Computed values

trigonal NiCoAs2(11-20) surface (P-3m1), 5.4 Å slab by vdW-DF-C09 => electron work function 4.82 eV
monoclinic Mo2W3(100) surface (C2/m), 19.5 Å slab by GGA-PBEsol => electron work function 4.41 eV